DFT results

According to DD-PBE0 on HSE06 geometries, Ti on Al's site next to Y on Al's site in wurtzite AlN (P63mc) (charge 0, spin 1/2, about Cs symmetry) has a total net spin on aluminum atoms of 0.05 electrons, a total net spin on nitrogen atoms of 0.10 electrons, a total net spin on titanium atoms of 0.82 electrons and a total net spin on yttrium atoms of 0.02 electrons.
According to transition-state theory on r2SCAN+rVV10, Zn/Zn(0001), single adatom at an A-type step (remark: this method missed its lab check on barriers; the prefactor is assumed, and may be tenfold off; only a scale, as the barrier is under 3 kT) has a downhill hop rate across the step edge, per path, 250 °C of 8.7e+10 s⁻¹ and a downhill hop rate across the step edge, per path, 400 °C of 1.4e+11 s⁻¹.
According to DFT-HSE06, the (Mg_Si–Mg_Si) defect complex in 4H-silicon carbide (4H polytype, charge 0, spin 2, on the hexagonal site of Si and the quasi-cubic site of Si, about C1 symmetry, nucleus: C with 3 Si at 1.84 to 1.86 Å and 1 Mg at 2.15 Å, 3.47 Å from the atom with the most spin, mean of 3 alike) (remark: a state with opposed spins is lower; the ground state is unsure) has an isotropic ¹³C hyperfine coupling constant of 10.6 MHz, a dipolar ¹³C hyperfine coupling constant T (A∥ = a_iso + 2T) of 11.9 MHz, a ∫(ρ↑ − ρ↓) dV over the atom's Voronoi cell of 0.503 electrons, a Ns↑ − Ns↓ in the atom's PAW sphere of 0.015 electrons and a site-projected net spin of p character (PAW sphere) of 0.273 electrons.
At the DFT-r2SCAN level, a Ga atom (bonded to 4 O; to 5 O without the defect; 2.25 Å from the defect) at an O vacancy (charge 0; the missing O was bonded to 1 In, 2 Ga and 1 Zn; nearest metals In at 1.6 Å, Ga at 2.0 Å, Zn at 2.1 Å, Ga at 2.2 Å and Zn at 3.6 Å) in amorphous In-Ga-Zn-O (In:Ga:Zn = 1:3:2) (remark: such values missed their lab check; a learned potential made the glass) shows a ⁷¹Ga quadrupolar coupling constant C_Q of 22.5 MHz and a quadrupolar asymmetry parameter ηQ of 0.81.
At the DFT-PBEsol level, the band of the bend of OH bonded to two Hf (the 3rd highest in wavenumber of 4 such; one mode per cell) at the reacting site after the step O-H* + SiH3(NSi2H6) → O-SiH3* + disilazane on hydroxylated (-111) surface of monoclinic HfO2 with 2.3 terminal OH/nm² and 2.3 bridging OH/nm² (computational cell 1.3 nm² in area) (remark: not checked against measurements; the product may have lower forms) shows an infrared intensity per cell for polarization perpendicular to the surface of 15 km/mol.
According to DD-r2SCAN, Cl_O in cuprite cuprous oxide (spin magnetic moments of 0 and 1 μB in charge states +1 and 0, respectively) (remark: it has rearranged away from the named sites; one charge is never the lowest (negative U)) has a donor level (0/1+) above Ev of 1.27 eV and a donor level (0/1+) below Ec of 0.87 eV.
At the optB88-vdW//rev-vdW-DF2 level, the reaction CH3NH* → CH2NH* + H* on Si-terminated HfSi(210) (axes b < c < a) (remark: the same calculation in rev-vdW-DF2 missed its lab check) shows an activation energy from the adsorbed reactant of 0.91 eV.
According to optB86b-vdW, a bilayer of GaSe-type GaInS2 (S-Ga-In-S from the bottom) on GaSe in AbbA BaaB stacking (site order bottom to top, uppercase = anion, coherently strained layers) (remark: not checked against measurements) has an electrostatic potential difference (vacuum above minus vacuum below) of -364.1 mV, an interlayer shear mode (SM) frequency for rigid layers of 13.5 cm-1 and an interlayer breathing mode of rigid layers of 27.1 cm-1.
At the HISS level, substitutional F at the O site in a-InGaZnO with In:Ga:Zn = 2:1:2 (on a fourfold O site with Zn (2.00, 2.10 Å) and In (2.15, 2.18 Å) neighbors in the pristine host, Fermi energy at the conduction band edge, with respect to ½F2 and ½O2) (remark: a learned potential made the glass; not checked against measurements; one site in one model; includes a lasting rearrangement of the glass) shows a formation energy of the defect in the -1 charge state of 1.46 eV.
According to HISS, the F_O defect in amorphous InGaZnO4 with a low mass density of 5.53 g cm⁻³ (oxygen position formerly bound to gallium (1.86 Å), zinc (1.96 Å) and indium (2.11 Å)) (remark: a learned potential made the glass; not checked against measurements; one site in one model) has a Fermi level, counted upwards from the conduction band minimum, at which the ion takes two electrons and parts into a neutral O vacancy and a distant ion (charge +1) of 0.17 eV.
According to optB86b-vdW on r2SCAN geometries, dissolved Na in niobium carbide (Fm-3m) (rich limits from the elemental reference phases or the onset of spontaneous vacancy formation, neglecting secondary compound phases) (remark: not checked against measurements; this route is in doubt) has an equilibrium activation energy for diffusion by the interstitial mechanism, relative to its most stable site (Nb-rich limit) of 8.14 eV and an equilibrium activation energy for diffusion by the interstitial mechanism, relative to its most stable site (C-rich limit) of 8.27 eV.
According to r2SCAN on HSE06 geometries, Hf on Al's site next to N on O's site in alpha-Al2O3 (R-3c) (charge +1, spin 1/2, about C1 symmetry, nucleus: O with 3 Al at 1.85 to 2.02 Å and 1 Hf at 1.97 Å, 4.06 Å from the atom with the most spin) (remark: in a test radical the isotropic part was over 25% off the all-electron value) has an isotropic hyperfine parameter a for ¹⁷O of -5.53 MHz and a ¹⁷O anisotropic hfi parameter (A∥ − a)/2 of -3.63 MHz.